Calculated properties

Calculations on orthorhombic VFe2B4 (Immm, #71) with DFT (PBEsol) yield an incompressibility of 310 GPa.
Calculations on orthorhombic Ta5Au (Cmmm, #65) with DFT (r2SCAN) yield an incompressibility of 209 GPa.
Calculations on orthorhombic Ta3GaC (Cmcm, #63) with DFT (r2SCAN) yield an incompressibility of 234 GPa.
With DFT (r2SCAN), we obtain for monoclinic Y2Rh2Si (C2/c, #15) an incompressibility of 114 GPa.